## ordered AlP$_{0.5}$As$_{0.5}$ (Pmn2$_{1}$), -2.4% uniaxial strain along [010]
GW (G0W0@HSE06) results
calculated smallest direct gap: 2.324 eV

## W (Im-3m), -0.5% uniaxial strain along [110]
HSE06 hybrid DFT results
density of states within about 0.2 eV of the Fermi level: 0.283 states/eV per atom
mean Fermi velocity: 10.27 10⁵ m/s

## Pd12 Ti2 V1 (I4/m)
DFT (PBEsol) results
energy of formation: -0.40 eV per atom

## Cu1 In5 Ni2 (Imm2)
N12 results
density of states within about 0.2 eV of the Fermi level: 0.456 states/eV per atom

## Al2 La1 O6 Sc1 (P$\bar{3}$m1)
r2SCAN meta-GGA results
volume: 11.8 Å³ per atom

## Bi1 Pd2 Te3 (P$\bar{3}$m1)
PET-OMat-S (machine-learned potential) results
remark: without LO-TO splitting
top optical phonon: 187 cm⁻¹

## Cu4 Ir1 Mo1 (F$\bar{4}$3m)
AM05 results
density of states within about 0.2 eV of the Fermi level: 0.741 states/eV per atom

## Ta3Nb3Pt2 (Pmm2)
HSE06 hybrid DFT results
calculated band gap: 0.00 eV

## Cu2 In1 Sn1 (Pmmn), started as Pmmn
DFT (PBEsol) results
energy of formation: -0.02 eV per atom

## V2PtPdGa2 (P-6m2)
DFT (PBEsol) results
remark: not the ground state; doubtful
density of states within about 0.2 eV of the Fermi level: 0.889 states/eV per atom

## F6 Mo1 Pb1 (R$\bar{3}$m)
PBEsol+SOC results
largest spin moment on one atom: 1.663 μB
largest orbital moment on one atom, in size: 0.376 μB

## Ca2 Ge3 La1 Pd1 Pt2 (Amm2), on the lattice of Ca2LaPt2PdSn3
vdW-DF-cx results
density of states within about 0.2 eV of the Fermi level: 0.544 states/eV per atom

## Fe1 Ge2 Mg6 (P$\bar{6}$2m), -1.5% biaxial strain in the (11-20) plane
DFT (PBEsol) results
density of states within about 0.2 eV of the Fermi level: 0.354 states/eV per atom
spin polarisation near the Fermi level: -10.77 %
largest spin moment on one atom: 1.865 μB
energy relative to the unstrained cell: 3.358 meV/atom
mean in-plane stress, positive in tension: -2.030 GPa

## Cr2 N4 Ta1 W1 (P3m1)
PBEsol+DMFT results
largest lasting moment of a d shell in the paramagnet: 0.602 μB
largest instantaneous moment of a d shell: 2.033 μB
mass enhancement of the quasiparticles: 1.341

## HfTiAu2 (C2/m), +1.2% uniaxial strain along [100]
DFT (PBEsol) results
calculated band gap: 0.00 eV

## Ba1 Ga2 O7 P2 (R32)
DFT (PBEsol) results
remark: doubtful: the cell's symmetry or starting geometry may have kept it from a lower structure
hole mass (harmonic mean over directions): 1.191 m_e